{"formula": "non-crystalline SiO₂ with 4.1 surface OH groups per square nanometer", "case": "RuO4 adsorbed on a full inhibitor layer of CF3COOH (bound by CF3COOH + OH* → C2O2F3* + H2O; 3.4 per nm²), surface cell area 1.45 nm², p = 10 Pa", "xc": "transition-state theory on optB88-vdW//r²SCAN+rVV10", "remark": "not checked against measurements; one patch of a glass that a learned potential made; the slab has a lower form; with estimated vibrations", "log10 of the equilibrium fractional coverage by the intact molecule, ignoring reactions (250 °C)": -7.5}
{"formula": "clean (110) surface of tungsten", "case": "butylamine adsorbed, surface cell area 1.13 nm², p = 10 Pa", "xc": "transition-state theory on optB88-vdW//r²SCAN+rVV10", "remark": "not checked against measurements", "log10 of the equilibrium fractional coverage by the intact molecule, ignoring reactions (250 °C)": 0.0}
{"formula": "clean (0001) surface of cobalt", "case": "bis(ethylcyclopentadienyl)ruthenium adsorbed on a full inhibitor layer of aniline (bound by aniline → C6H6N* + ½ H2; 2.0 per nm²), less one molecule per cell,, surface cell area 1.47 nm², p = 10 Pa", "xc": "transition-state theory on rev-vdW-DF2//r²SCAN+rVV10", "remark": "not checked against measurements; with estimated vibrations", "log10 of the equilibrium fractional coverage by the intact molecule, ignoring reactions (250 °C)": -6.8}
{"formula": "a-Si₃N₄ with an areal density of 4.3 per nm² for NH₂ and 4.3 per nm² for NH", "case": "RuO4 adsorbed on a full inhibitor layer of hexafluoroacetylacetone (enol) (bound by Hhfac + NH2* → C5HO2F6* + NH3; 1.7 per nm²), surface cell area 1.16 nm², p = 10 Pa", "xc": "transition-state theory on r²SCAN+rVV10", "remark": "not checked against measurements; one patch of a glass that a learned potential made; the slab has a lower form; with estimated vibrations", "log10 of the equilibrium fractional coverage by the intact molecule, ignoring reactions (250 °C)": -7.5}
{"formula": "clean TiN (100) facet", "case": "MoCl5 adsorbed, surface cell area 1.16 nm², p = 10 Pa", "xc": "transition-state theory on r²SCAN+rVV10", "remark": "not checked against measurements", "log10 of the equilibrium fractional coverage by the intact molecule, ignoring reactions (250 °C)": 0.0}
{"formula": "amorphous MoO₃ with an OH density of 4.1 nm⁻², as a model of native Mo oxide", "case": "HfCl4 adsorbed on a full inhibitor layer of acetic acid (bound by AcOH + OH* → C2H3O2* + H2O; 4.1 per nm²), surface cell area 1.46 nm², p = 10 Pa", "xc": "transition-state theory on r²SCAN+rVV10", "remark": "not checked against measurements; a structure isn't fully relaxed; one patch of a glass that a learned potential made; the reference layer relaxed to a lower form; with estimated vibrations", "log10 of the equilibrium fractional coverage by the intact molecule, ignoring reactions (250 °C)": -0.4}
{"formula": "non-crystalline HfO₂ with 6.7 surface OH groups per square nanometer", "case": "tetrakis(dimethylamido)hafnium adsorbed on a full inhibitor layer of acetic acid (bound by AcOH + OH* → C2H3O2* + H2O; 6.7 per nm²), surface cell area 1.19 nm², p = 10 Pa", "xc": "transition-state theory on rev-vdW-DF2//r²SCAN+rVV10", "remark": "not checked against measurements; one patch of a glass that a learned potential made; with estimated vibrations", "log10 of the equilibrium fractional coverage by the intact molecule, ignoring reactions (250 °C)": -14.2}
{"formula": "clean (0001) surface of ruthenium", "case": "(cyclopentadienyl)tris(dimethylamido)hafnium adsorbed on a full inhibitor layer of methanethiol (bound by MeSH → CH3S* + ½ H2; 6.3 per nm²), less one molecule per cell,, surface cell area 1.57 nm², p = 10 Pa", "xc": "transition-state theory on optB88-vdW//r²SCAN+rVV10", "remark": "not checked against measurements; with estimated vibrations", "log10 of the equilibrium fractional coverage by the intact molecule, ignoring reactions (250 °C)": -7.6}
{"formula": "amorphous TiO2 with 4.1 OH per nm²", "case": "MoCl5 adsorbed on a full inhibitor layer of bis(dimethylamino)dimethylsilane (bound by SiMe2(NMe2)2 + H* → SiC4H12N* + C2H7N; 2.0 per nm²), less one molecule per cell,, 1.46 nm² cell, gas at 10 Pa", "xc": "transition-state theory on r²SCAN+rVV10", "remark": "not checked against measurements; one patch of a glass that a learned potential made; with estimated vibrations", "log10 of the equilibrium fractional coverage by the intact molecule, ignoring reactions (400 °C)": -2.2}
{"formula": "bare Mo(110)", "case": "tetrakis(dimethylamido)hafnium adsorbed on a full inhibitor layer of bis(dimethylamino)dimethylsilane (bound by SiMe2(NMe2)2 → SiC6H17N2* + ½ H2; 2.0 per nm²), less one molecule per cell,, 1.54 nm² cell, gas at 10 Pa", "xc": "transition-state theory on rev-vdW-DF2//r²SCAN+rVV10", "remark": "not checked against measurements; the inhibitors move aside, over an unknown barrier; with estimated vibrations", "log10 of the equilibrium fractional coverage by the intact molecule, ignoring reactions (250 °C)": -8.0}
{"formula": "amorphous Al2O3 with 7.2 OH per nm²", "case": "tetrakis(dimethylamido)molybdenum adsorbed on a full inhibitor layer of (dimethylamino)trimethylsilane (bound by SiMe3(NMe2) + H* → SiC3H9* + C2H7N; 2.7 per nm²), 1.11 nm² cell, gas at 10 Pa", "xc": "transition-state theory on HSE06-D3(BJ)//r²SCAN+rVV10", "remark": "not checked against measurements; one patch of a glass that a learned potential made; the slab has a lower form; with estimated vibrations", "log10 of the equilibrium fractional coverage by the intact molecule, ignoring reactions (250 °C)": -8.4}
{"formula": "clean (111) surface of copper", "case": "tetrakis(ethylmethylamido)hafnium adsorbed on a full inhibitor layer of acetylacetone (enol) (bound by Hacac → C5H7O2* + ½ H2; 2.7 per nm²), surface cell area 1.48 nm², p = 10 Pa", "xc": "transition-state theory on rev-vdW-DF2//r²SCAN+rVV10", "remark": "not checked against measurements; the inhibitors move aside, over an unknown barrier; with estimated vibrations", "log10 of the equilibrium fractional coverage by the intact molecule, ignoring reactions (250 °C)": -7.8}
{"formula": "hydroxylated monoclinic ZrO₂(1̄11) with 4.5 bridging OH nm⁻²", "case": "H2O adsorbed on a full inhibitor layer of aniline (bound by aniline + OH* → C6H6N* + H2O; 2.3 per nm²), surface cell area 1.33 nm², p = 10 Pa", "xc": "transition-state theory on ωB97M-V//r²SCAN+rVV10", "remark": "r2SCAN+rVV10 missed its lab check on layers' densities and losses", "log10 of the equilibrium fractional coverage by the intact molecule, ignoring reactions (250 °C)": -3.3}
{"formula": "Si0.5Ge0.5(100)-(2×1), with one H on each dimer atom", "case": "GeH4 adsorbed, 1.22 nm² cell, gas at 10 Pa", "xc": "transition-state theory on rev-vdW-DF2//r²SCAN+rVV10", "remark": "not checked against measurements; one random arrangement of the alloy", "log10 of the equilibrium fractional coverage by the intact molecule, ignoring reactions (250 °C)": -8.7}
{"formula": "Si(100)-(2×1), with one H on each dimer atom", "case": "PCl3 adsorbed, 1.18 nm² cell, gas at 10 Pa", "xc": "transition-state theory on HSE06-D3(BJ)//r²SCAN+rVV10", "remark": "not checked against measurements", "log10 of the equilibrium fractional coverage by the intact molecule, ignoring reactions (250 °C)": -8.1}